First-principles data

We ran r²SCAN+D3(BJ)-ATM on Th-site Ta in monoclinic Rb$_{2}$Li$_{2}$ThO$_{4}$ [No. 12] (25% Ta doping) (remark: doubtful) and found that its net spin moment of the cell is 1 μB.
When the (101) surface of tetragonal CoAuSn$_{4}$ [No. 123] (thickness t = 11.1 Å) is calculated with r²SCAN+rVV10, the surface energy is 0.7 J/m².
When the (100) surface of tetragonal ThAu$_{2}$Si$_{2}$ [No. 139] (thickness t = 6.5 Å) is calculated with PBEsol, the work function is 4.5 eV.
When the (001) surface of orthorhombic BaCu$_{2}$HfSe$_{4}$ [No. 23] (thickness t = 4.2 Å) is calculated with HISS (remark: doubtful: it includes the strain energy of another functional's geometry), the surface energy is 0.2 J/m².